## orthorhombic Sb2Se3 [Pnma, no. 62], W_Sb defect, on the 4c site with 5 Se neighbours at a mean 2.84 Å
r2SCAN+rVV10 results
remark: this charge state isn't settled
net atomic charge of W from Bader analysis, defect charge state +3: 1.48 e
net atomic charge of W from Bader analysis, defect charge state +2: 1.40 e
net atomic charge of W from Bader analysis, defect charge state 0: 1.22 e
net atomic charge of W from Bader analysis, defect charge state -1: 1.27 e
net atomic charge of W from Bader analysis, defect charge state -2: 1.25 e